First-principles data

Formula & Space group & Functional & Electron density of states mass [m_e] & Effective density of conduction states at 300 K [per cm³] & Distance to the next conduction band [eV] & Hole mass [m_e] & Hole density of states mass [m_e] & Effective density of valence states at 300 K [per cm³] & measured \\
\hline
tetragonal mercury cadmium sulfide Hg$_{3}$CdS$_{4}$ & I$\bar{4}$2m, #121 & r2SCAN+rVV10 & 0.034 & 1.6e+17 & 3.28 & 0.76 & 1.9 & 6.5e+19 & - \\
monoclinic C$_{14}$H$_{18}$N$_{4}$O$_{2}$S$_{2}$Si & C2, #5 & r2SCAN+rVV10 & 6.0 & 3.7e+20 & 0.30 & 4.1 & 7.9 & 5.6e+20 & - \\
monoclinic CaBr$_{2}$·2H$_{2}$O & C2/m, #12 & r2SCAN+rVV10 & 0.40 & 6.2e+18 & 0.50 & 1.4 & 4.8 & 2.7e+20 & - \\
monoclinic potassium calcium yttrium bromide KCa$_{2}$YBr$_{8}$ & P2/m, #10 & r2SCAN+rVV10 & 5.7 & 3.4e+20 & 0.00 & 7.5 & 6.6 & 4.2e+20 & - \\
rhombohedral francium potassium gold antimonide FrK$_{2}$Au$_{3}$Sb$_{2}$ & R$\bar{3}$m, #166 & r2SCAN+rVV10 & 0.25 & 3.2e+18 & 0.67 & 0.42 & 1.8 & 5.8e+19 & - \\
orthorhombic ZnSb & Pbca & r2SCAN+rVV10 & 0.11 & 8.7e+17 & 0.63 & 0.24 & 0.45 & 7.5e+18 & hole mass = 0.53 m_e (orthorhombic) \\
hexagonal SrCdOSe & P6$_{3}$mc, #186 & r2SCAN meta-GGA & 0.22 & 2.7e+18 & 0.98 & 0.98 & 1.8 & 5.9e+19 & - \\
monoclinic C$_{5}$H$_{3}$Ag$_{2}$N$_{3}$O$_{5}$ & P2$_{1}$/c, #14 & r2SCAN+rVV10 & 19 & 2e+21 & 0.00 & 8.3 & 12 & 1e+21 & - \\